Simulation summary

third transition state in the aqueous cleavage of the Si-O bond of Si(OH)2(O⁻)-OSiH3 (a cluster model of SiO2 in an alkali) by acid hydrolysis with H3O⁺, 3 further explicit waters, etchant at 1 mol/L, associative path; at this point: Si-O breaks and H transfer by B3LYP-D4/C-PCM -> Si–O(leaving group) distance 1.891 Å, absolute value of the imaginary frequency 590 cm^-1
second TS of F⁻-induced Si–O bond scission in aqueous Si(OSiH3)2F-OSiH3 (a molecular model of SiO2), 3 further explicit waters, etchant at 1 mol/L, associative path; at this point: Si-O forms by B3LYP-D4/C-PCM -> Si–O(leaving group) distance 1.673 Å, absolute value of the imaginary frequency 45 cm^-1, Si···O distance for the bond being formed 2.770 Å, angle between the forming bond and the leaving-group bond 176 deg
intermediate in the aqueous cleavage of the Si-O bond of Si(CH3)(OH)2-OSiH3 (a cluster model of a low-k organosilicate) by HCl, 3 further explicit waters, etchant at 1 mol/L, its parts already together, associative path; at this point: adduct by B3LYP-D4/C-PCM -> Si–O(leaving group) distance 1.945 Å, internuclear separation R(Si–Cl) of the new bond 2.310 Å, entering group–reaction centre–leaving group bond angle 174 deg
first transition state in the aqueous cleavage of the Si-O bond of SiF-O at a corner of the cage Si4O6, whose other corners bear H (a cluster model of SiO2) by HF2⁻, 3 further explicit waters, etchant at 1 mol/L, associative path; at this point: Si-F forms by B3LYP-D4/C-PCM -> Si–O(leaving group) distance 1.639 Å, absolute value of the imaginary frequency 30 cm^-1, Si···F distance for the bond being formed 2.711 Å, angle between the forming bond and the leaving-group bond 77 deg
the second intermediate in the aqueous cleavage of the Si-O bond of Si(OSiH3)2F-OSiH3 (a cluster model of SiO2) by HF with H3O⁺, 3 further explicit waters, etchant at 1 mol/L, its parts already together, associative path; at this point: adduct by B3LYP-D4/C-PCM -> Si–O(leaving group) distance 1.925 Å
the fourth transition state in the aqueous cleavage of the Si-O bond of Si(OH)3-OGa(OH)2(H2O) (a cluster model of a silicate of Ga) by HF with H3O⁺, 3 further explicit waters, etchant at 1 mol/L, its parts already together, associative path; at this point: H transfer by B3LYP-D4/C-PCM -> Si–O(leaving group) distance 1.821 Å, absolute value of the imaginary frequency 546 cm^-1
third intermediate in the aqueous cleavage of the Si-O bond of Si(OH)F2-OSiH3 (a cluster model of SiO2) by water (helped by NH4⁺), 3 further explicit waters, etchant at 1 mol/L, associative path; at this point: adduct by B3LYP-D4/C-PCM -> Si–O(leaving group) distance 1.913 Å
the second transition state in the aqueous cleavage of the Si-O bond of Si(OH)3-OSiH3 (a cluster model of SiO2) by H2SO4, 3 further explicit waters, etchant at 1 mol/L, its parts already together, associative path; at this point: Si-O breaks by B3LYP-D4/C-PCM -> Si–O(leaving group) distance 2.323 Å, absolute value of the imaginary frequency 115 cm^-1